Within r2SCAN+rVV10, the reaction Ge-S + H2O → Ge-OH + H-S of one molecule with one Ge-S bond in a-GeS2 (single typical site, bond length 2.23 Å, target Ge coordination: 4 S, leaving S coordination: 2 Ge, bond angle at S: 109°, molecule alongside but not yet reacted) (remark: a learned potential made the glass; other bonds change too) is found to have a Ge–S distance for the scissile bond (attacked to departing atom) of 2.21 Å, a Ge···O separation of the attacked centre and the guest molecule's O of 3.93 Å, a distance between the attacking molecule's oxygen and the transferring hydrogen of 0.98 Å and a distance between the leaving S and the transferred H of 3.24 Å.